First-principles data

When a pair made of a Si vacancy and a F interstitial defect in silicon-I (charge -1, spin 1, about C3v symmetry, nucleus: Si with 4 Si at 2.36 to 2.37 Å, 3.91 Å from the atom with the most spin, mean of 6 alike) is calculated with r2SCAN on HSE06 geometries (remark: the isotropic part lacks core polarization), the A_iso(²⁹Si) is -13.0 MHz and the ²⁹Si anisotropic hyperfine parameter b (with A∥ = a + 2b) is -1.58 MHz.

When the gas-phase ion-pair formation e⁻ + TiCpF2 → TiCpF⁺ + F⁻ + e⁻ is calculated with ωB97M-V//ωB97X-D3(BJ) (remark: not checked against measurements), the Eth (thermochemical, 0 K) is 9.19 eV.